{"compound": "MoTa7", "space_group": "#166", "method": "PET-OMat-S (machine-learned potential)", "polycrystalline shear modulus in the Voigt-Reuss-Hill approximation [GPa]": 37.41, "VRH Young's modulus [GPa]": 105.4, "elastic stiffness constant C11 [GPa]": 237.9, "elastic stiffness constant C12 [GPa]": 170.9, "elastic stiffness constant C13 [GPa]": 164.7, "elastic stiffness constant C33 [GPa]": 246.1}
{"compound": "Co2TiZr3Ge2", "space_group": "#6", "method": "PET-OMat-S (machine-learned potential)", "polycrystalline shear modulus in the Voigt-Reuss-Hill approximation [GPa]": 60.20, "VRH Young's modulus [GPa]": 157.1, "highest zone-center phonon frequency of the computed cell [1/cm]": 254.9, "Hill-averaged Poisson ratio": 0.304, "polycrystalline longitudinal sound velocity [km/s]": 5.499, "polycrystalline transverse sound velocity [km/s]": 2.916}
{"compound": "Pd3PtW2", "space_group": "#25", "method": "PET-MAD-S 1.6 (machine-learned potential)", "polycrystalline shear modulus in the Voigt-Reuss-Hill approximation [GPa]": 102.2, "VRH Young's modulus [GPa]": 268.5, "Hill-averaged Poisson ratio": 0.314, "polycrystalline longitudinal sound velocity [km/s]": 4.814, "polycrystalline transverse sound velocity [km/s]": 2.505, "Debye temperature ΘD from the average sound velocity [K]": 338.4}
{"compound": "AlTi4CN2", "space_group": "#194", "method": "PET-MAD-S 1.6 (machine-learned potential)", "polycrystalline shear modulus in the Voigt-Reuss-Hill approximation [GPa]": 145.6, "VRH Young's modulus [GPa]": 344.8, "elastic stiffness constant C11 [GPa]": 361.4, "elastic stiffness constant C12 [GPa]": 78.08, "elastic stiffness constant C13 [GPa]": 100.6, "elastic stiffness constant C33 [GPa]": 357.9}
{"compound": "U3ZrS4Se4", "space_group": "#6", "method": "MACE-MPA-0 (machine-learned potential)", "polycrystalline shear modulus in the Voigt-Reuss-Hill approximation [GPa]": 41.90, "VRH Young's modulus [GPa]": 110.0, "highest zone-center phonon frequency of the computed cell [1/cm]": 272.0, "formation energy referenced to the Pnma phases of USSe and ZrSSe [meV/atom]": 22.61, "Hill-averaged Poisson ratio": 0.313, "polycrystalline longitudinal sound velocity [km/s]": 4.298}
{"compound": "Al2Y6N", "space_group": "#225", "method": "PET-MAD-S 1.6 (machine-learned potential)", "polycrystalline shear modulus in the Voigt-Reuss-Hill approximation [GPa]": 39.68, "VRH Young's modulus [GPa]": 99.23, "elastic stiffness constant C11 [GPa]": 103.7, "elastic stiffness constant C12 [GPa]": 47.55, "elastic stiffness constant C44 [GPa]": 50.00, "Hill-averaged Poisson ratio": 0.251}
{"compound": "AgNbSeS2", "space_group": "Cmc21", "method": "PET-OMAD-S (machine-learned potential)", "polycrystalline shear modulus in the Voigt-Reuss-Hill approximation [GPa]": 30.79, "VRH Young's modulus [GPa]": 82.63, "highest zone-center phonon frequency of the computed cell [1/cm]": 353.9, "formation energy referenced to the Cmcm phases of AgNbSe3 and AgNbS3 [meV/atom]": -3.029, "Hill-averaged Poisson ratio": 0.342, "polycrystalline longitudinal sound velocity [km/s]": 4.550}
{"compound": "BaPd5Ga2", "space_group": "Immm", "method": "PET-OMat-S (machine-learned potential)", "polycrystalline shear modulus in the Voigt-Reuss-Hill approximation [GPa]": 37.30, "VRH Young's modulus [GPa]": 98.01, "Hill-averaged Poisson ratio": 0.314, "polycrystalline longitudinal sound velocity [km/s]": 3.959, "polycrystalline transverse sound velocity [km/s]": 2.062, "Debye temperature ΘD from the average sound velocity [K]": 256.8}
{"compound": "ordered Mo1.5W1.5Si", "space_group": "#155", "method": "PET-OMat-S (machine-learned potential)", "polycrystalline shear modulus in the Voigt-Reuss-Hill approximation [GPa]": 148.2, "VRH Young's modulus [GPa]": 374.6, "highest zone-center phonon frequency of the computed cell [1/cm]": 320.3, "formation energy referenced to the Pm-3n phases of Mo3Si and W3Si [meV/atom]": -0.365, "Hill-averaged Poisson ratio": 0.264, "polycrystalline longitudinal sound velocity [km/s]": 6.098}
{"compound": "FePd2Ni6", "space_group": "C2/m", "method": "MACE-MPA-0 (machine-learned potential)", "polycrystalline shear modulus in the Voigt-Reuss-Hill approximation [GPa]": 83.77, "VRH Young's modulus [GPa]": 219.5, "Hill-averaged Poisson ratio": 0.310, "polycrystalline longitudinal sound velocity [km/s]": 5.679, "polycrystalline transverse sound velocity [km/s]": 2.980, "Debye temperature ΘD from the average sound velocity [K]": 431.7}
{"compound": "Ga4BNP4", "space_group": "#8", "method": "PET-MAD-S 1.6 (machine-learned potential)", "polycrystalline shear modulus in the Voigt-Reuss-Hill approximation [GPa]": 69.45, "VRH Young's modulus [GPa]": 170.7, "Hill-averaged Poisson ratio": 0.229, "polycrystalline longitudinal sound velocity [km/s]": 6.748, "polycrystalline transverse sound velocity [km/s]": 4.002, "Debye temperature ΘD from the average sound velocity [K]": 519.6}
{"compound": "Rb2TeSeS4", "space_group": "P1", "method": "r2SCAN meta-GGA", "polycrystalline shear modulus in the Voigt-Reuss-Hill approximation [GPa]": 6.81, "VRH Young's modulus [GPa]": 18.02, "highest zone-center phonon frequency of the computed cell [1/cm]": 475.6, "formation energy referenced to the P1 phases of RbSeS2 and RbTeS2 [meV/atom]": -16.08, "Hill-averaged Poisson ratio": 0.324, "polycrystalline longitudinal sound velocity [km/s]": 2.811}
{"compound": "W4VSi10", "space_group": "#69", "method": "PET-OMat-S (machine-learned potential)", "polycrystalline shear modulus in the Voigt-Reuss-Hill approximation [GPa]": 152.9, "VRH Young's modulus [GPa]": 367.7, "Hill-averaged Poisson ratio": 0.202, "polycrystalline longitudinal sound velocity [km/s]": 6.854, "polycrystalline transverse sound velocity [km/s]": 4.188, "Debye temperature ΘD from the average sound velocity [K]": 577.6}
{"compound": "Co5Zr4Sc", "space_group": "#123", "method": "MACE-MPA-0 (machine-learned potential)", "polycrystalline shear modulus in the Voigt-Reuss-Hill approximation [GPa]": 41.14, "VRH Young's modulus [GPa]": 111.1, "elastic stiffness constant C11 [GPa]": 192.1, "elastic stiffness constant C12 [GPa]": 91.06, "elastic stiffness constant C13 [GPa]": 88.99, "elastic stiffness constant C33 [GPa]": 193.5}
{"compound": "AlGaSe3", "space_group": "#36", "method": "rev-vdW-DF2", "polycrystalline shear modulus in the Voigt-Reuss-Hill approximation [GPa]": 15.35, "VRH Young's modulus [GPa]": 40.21, "highest zone-center phonon frequency of the computed cell [1/cm]": 388.8, "Hill-averaged Poisson ratio": 0.309}
{"compound": "GaIrV", "space_group": "#189", "method": "PET-OMat-S (machine-learned potential)", "polycrystalline shear modulus in the Voigt-Reuss-Hill approximation [GPa]": 81.74, "VRH Young's modulus [GPa]": 215.9, "elastic stiffness constant C11 [GPa]": 343.2, "elastic stiffness constant C12 [GPa]": 189.6, "elastic stiffness constant C13 [GPa]": 100.3, "elastic stiffness constant C33 [GPa]": 349.9}
{"compound": "HfSc2O5", "space_group": "#63", "method": "SevenNet-l3i5+D3(BJ) (machine-learned potential)", "polycrystalline shear modulus in the Voigt-Reuss-Hill approximation [GPa]": 60.19, "VRH Young's modulus [GPa]": 161.0, "highest zone-center phonon frequency of the computed cell [1/cm]": 734.7, "Hill-averaged Poisson ratio": 0.338, "polycrystalline longitudinal sound velocity [km/s]": 6.764, "polycrystalline transverse sound velocity [km/s]": 3.350}
{"compound": "ordered HgSe0.2Te0.8", "space_group": "#82", "method": "Stillinger-Weber (force field)", "polycrystalline shear modulus in the Voigt-Reuss-Hill approximation [GPa]": 15.11, "VRH Young's modulus [GPa]": 40.68, "elastic stiffness constant C11 [GPa]": 61.57, "elastic stiffness constant C12 [GPa]": 33.85, "elastic stiffness constant C13 [GPa]": 36.45, "elastic stiffness constant C33 [GPa]": 59.04}
{"compound": "Ga4SiGeSe2", "space_group": "#82", "method": "r2SCAN meta-GGA", "polycrystalline shear modulus in the Voigt-Reuss-Hill approximation [GPa]": 36.55, "VRH Young's modulus [GPa]": 91.61, "formation energy referenced to the I-42d phases of Ga2GeSe and Ga2SiSe [meV/atom]": 0.353, "Hill-averaged Poisson ratio": 0.253, "polycrystalline longitudinal sound velocity [km/s]": 4.821, "polycrystalline transverse sound velocity [km/s]": 2.771}
{"compound": "Au2PdCo3Y6C3", "space_group": "#12", "method": "PET-OMat-S (machine-learned potential)", "polycrystalline shear modulus in the Voigt-Reuss-Hill approximation [GPa]": 53.19, "VRH Young's modulus [GPa]": 137.8, "highest zone-center phonon frequency of the computed cell [1/cm]": 815.1, "formation energy referenced to the P4/mmm phases of Y2CoPdC and Y2CoAuC [meV/atom]": -1.005, "Hill-averaged Poisson ratio": 0.296, "polycrystalline longitudinal sound velocity [km/s]": 4.901}
{"compound": "ordered Mg0.8Cd0.2Te", "space_group": "#160", "method": "PET-MAD-S 1.6 (machine-learned potential)", "polycrystalline shear modulus in the Voigt-Reuss-Hill approximation [GPa]": 12.14, "VRH Young's modulus [GPa]": 32.73, "elastic stiffness constant C11 [GPa]": 55.61, "elastic stiffness constant C12 [GPa]": 27.78, "elastic stiffness constant C13 [GPa]": 24.02, "elastic stiffness constant C33 [GPa]": 59.83}
{"compound": "SrCaYAgSe4", "space_group": "P2/m", "method": "HSE06 hybrid DFT", "polycrystalline shear modulus in the Voigt-Reuss-Hill approximation [GPa]": 26.71, "VRH Young's modulus [GPa]": 68.81, "formation energy referenced to the P2/m phases of Ca2YAgSe4 and Sr2YAgSe4 [meV/atom]": -12.56, "Hill-averaged Poisson ratio": 0.288, "polycrystalline longitudinal sound velocity [km/s]": 4.216, "polycrystalline transverse sound velocity [km/s]": 2.300}
{"compound": "CrMgRb2H6", "space_group": "#164", "method": "SevenNet-l3i5 (machine-learned potential)", "polycrystalline shear modulus in the Voigt-Reuss-Hill approximation [GPa]": 10.93, "VRH Young's modulus [GPa]": 25.57, "elastic stiffness constant C11 [GPa]": 25.55, "elastic stiffness constant C12 [GPa]": 5.48, "elastic stiffness constant C13 [GPa]": 0.92, "elastic stiffness constant C33 [GPa]": 54.91}
{"compound": "Pt2CuAl", "space_group": "Pmmm", "method": "PET-OMAD-S (machine-learned potential)", "polycrystalline shear modulus in the Voigt-Reuss-Hill approximation [GPa]": 77.67, "VRH Young's modulus [GPa]": 206.5, "Hill-averaged Poisson ratio": 0.330, "polycrystalline longitudinal sound velocity [km/s]": 4.565, "polycrystalline transverse sound velocity [km/s]": 2.302, "Debye temperature ΘD from the average sound velocity [K]": 321.8}
{"compound": "NbTi3Zr3N7", "space_group": "#160", "method": "MACE-MPA-0 (machine-learned potential)", "polycrystalline shear modulus in the Voigt-Reuss-Hill approximation [GPa]": 130.7, "VRH Young's modulus [GPa]": 336.6, "elastic stiffness constant C11 [GPa]": 427.8, "elastic stiffness constant C12 [GPa]": 167.7, "elastic stiffness constant C13 [GPa]": 197.7, "elastic stiffness constant C33 [GPa]": 394.4}
{"compound": "Ca3Zn4", "space_group": "Immm", "method": "MACE-MPA-0 (machine-learned potential)", "polycrystalline shear modulus in the Voigt-Reuss-Hill approximation [GPa]": 17.59, "VRH Young's modulus [GPa]": 44.79, "Hill-averaged Poisson ratio": 0.273, "polycrystalline longitudinal sound velocity [km/s]": 3.915, "polycrystalline transverse sound velocity [km/s]": 2.188, "Debye temperature ΘD from the average sound velocity [K]": 249.2}
{"compound": "Ni2IrGe2Si", "space_group": "#99", "method": "MACE-MPA-0 (machine-learned potential)", "polycrystalline shear modulus in the Voigt-Reuss-Hill approximation [GPa]": 37.22, "VRH Young's modulus [GPa]": 102.2, "elastic stiffness constant C11 [GPa]": 164.5, "elastic stiffness constant C12 [GPa]": 111.6, "elastic stiffness constant C13 [GPa]": 110.5, "elastic stiffness constant C33 [GPa]": 227.1}
{"compound": "MnS2O6F2 (manganese(II) fluorosulfate)", "space_group": "#147", "method": "MACE-MPA-0+D3(BJ) (machine-learned potential)", "polycrystalline shear modulus in the Voigt-Reuss-Hill approximation [GPa]": 10.28, "VRH Young's modulus [GPa]": 25.23, "elastic stiffness constant C11 [GPa]": 38.02, "elastic stiffness constant C12 [GPa]": 6.14, "elastic stiffness constant C13 [GPa]": 9.98, "elastic stiffness constant C33 [GPa]": 17.49}
{"compound": "NbYN2O", "space_group": "#26", "method": "HSE12+SOC", "polycrystalline shear modulus in the Voigt-Reuss-Hill approximation [GPa]": 73.85, "VRH Young's modulus [GPa]": 195.4, "Hill-averaged Poisson ratio": 0.323, "polycrystalline longitudinal sound velocity [km/s]": 6.954, "polycrystalline transverse sound velocity [km/s]": 3.557, "Debye temperature ΘD from the average sound velocity [K]": 506.5}
{"compound": "W3B2", "space_group": "#127", "method": "PET-MAD-S 1.6 (machine-learned potential)", "polycrystalline shear modulus in the Voigt-Reuss-Hill approximation [GPa]": 158.5, "VRH Young's modulus [GPa]": 399.5, "elastic stiffness constant C11 [GPa]": 473.3, "elastic stiffness constant C12 [GPa]": 169.0, "elastic stiffness constant C13 [GPa]": 187.7, "elastic stiffness constant C33 [GPa]": 466.8}
{"compound": "Al2Au6PdNi7", "space_group": "#5", "method": "EAM (force field)", "polycrystalline shear modulus in the Voigt-Reuss-Hill approximation [GPa]": 37.21, "VRH Young's modulus [GPa]": 101.7, "highest zone-center phonon frequency of the computed cell [1/cm]": 286.8, "formation energy referenced to the I4/mmm phases of Pd4Au3Al and Ni4Au3Al [meV/atom]": 3.825, "Hill-averaged Poisson ratio": 0.366, "polycrystalline longitudinal sound velocity [km/s]": 3.731}
{"compound": "Ga3B4P7", "space_group": "#119", "method": "DFT (PBEsol)", "polycrystalline shear modulus in the Voigt-Reuss-Hill approximation [GPa]": 90.81, "VRH Young's modulus [GPa]": 218.9, "elastic stiffness constant C11 [GPa]": 252.8, "elastic stiffness constant C12 [GPa]": 35.61}